DFT results

At the rev-vdW-DF2 level, loss of one I atom from adsorbed SiFI to the surface, forming SiF* and I*, on Si-terminated Mo5Si3(110) shows a Si-I distance in the transition state (breaking bond) of 2.75 Å, a magnitude of the transition state's imaginary frequency (rigid slab) of 46 cm-1, a net Bader charge on the adsorbate in the transition state of -0.28 e and a zero-point correction to the forward barrier of -0.01 eV.